DFT results

Formula  Space group  Method  Remark  Result
Fe7 Ge5 O18  P1  r2SCAN+U+rVV10  the magnetic order is undecided  maximum local magnetic moment 3.91 Bohr magnetons; spontaneous magnetization 0.15 T; magnetic energy difference ΔE = E_other − EFM (lowest-energy other order) -53 meV per magnetic atom
Cu6 Mn1 Se8 Ta1  F-43m  HSE06  -  maximum local magnetic moment 3.47 Bohr magnetons; spontaneous magnetization 0.00 T; magnetic energy difference ΔE = E_other − EFM (lowest-energy other order) -39 meV per magnetic atom
AlRuO4  P21/c  r2SCAN  -  maximum local magnetic moment 1.40 Bohr magnetons; spontaneous magnetization 0.00 T; magnetic energy difference ΔE = E_other − EFM (lowest-energy other order) -166 meV per magnetic atom
SmCoGe  Pnma  r2SCAN  4f moments left out  maximum local magnetic moment 1.46 Bohr magnetons; spontaneous magnetization 0.00 T; magnitude of the spin polarization at the Fermi level 0.00 %; magnetic energy difference ΔE = E_other − EFM (lowest-energy other order) -67 meV per magnetic atom
Au3 O6 Pb1  C2/m  r2SCAN  the magnetic order is undecided  maximum local magnetic moment 0.10 Bohr magnetons; spontaneous magnetization 0.06 T; magnetic energy difference ΔE = E_other − EFM (lowest-energy other order) 2 meV per magnetic atom
Al1 Mn4 V3  Pmmm  r2SCAN+rVV10  -  maximum local magnetic moment 2.92 Bohr magnetons; spontaneous magnetization 0.44 T; magnitude of the spin polarization at the Fermi level 62 %
Co2Ir  Cmcm  r2SCAN  -  maximum local magnetic moment 2.10 Bohr magnetons; spontaneous magnetization 1.50 T; magnitude of the spin polarization at the Fermi level 50 %; magnetic energy difference ΔE = E_other − EFM (lowest-energy other order) 38 meV per magnetic atom
Ca3 Hg1  Pnma  r2SCAN  the magnetic order is undecided  maximum local magnetic moment 0.11 Bohr magnetons; spontaneous magnetization 0.00 T; magnitude of the spin polarization at the Fermi level 52 %
Sr2Nb5O9  P4/mmm  r2SCANh  -  maximum local magnetic moment 0.07 Bohr magnetons; spontaneous magnetization 0.01 T
Ca2 O6 Ru1 Tb1  P21/c  r2SCAN  4f moments left out  maximum local magnetic moment 1.61 Bohr magnetons; spontaneous magnetization 0.00 T; magnetic energy difference ΔE = E_other − EFM (lowest-energy other order) -25 meV per magnetic atom
Ba1 Ni1 O6 Sr1 W1  F-43m  r2SCAN+U  -  maximum local magnetic moment 1.72 Bohr magnetons; spontaneous magnetization 0.00 T; magnetic energy difference ΔE = E_other − EFM (lowest-energy other order) -13 meV per magnetic atom
ilmenite-type ZnMnO3  -  r2SCAN  the magnetic order is undecided  maximum local magnetic moment 2.52 Bohr magnetons; spontaneous magnetization 0.72 T; magnetic energy difference ΔE = E_other − EFM (lowest-energy other order) 0.0 meV per magnetic atom